First-principles data

CsBaSb (space group P4/nmm) | DD-r²SCANH with spin-orbit coupling | calculated band gap: 2.1 eV